reaction Co(iPr-dad)2(g) + 2 SiH2I2(g) → CoSi2(s) + 2 CH3CH(CH3)NCCHNC(CH3)CH3(g) + 4 H2(g) + 4 I(g), iPr-dad: 1,4-diisopropyl-1,4-diazabutadiene
functional: ωB97M-V with measured sublimation enthalpies and rev-vdW-DF2's formation energy of the solid
remark: this method missed its lab check
change in enthalpy on reaction, ΔH, at 298 K: 8.54 eV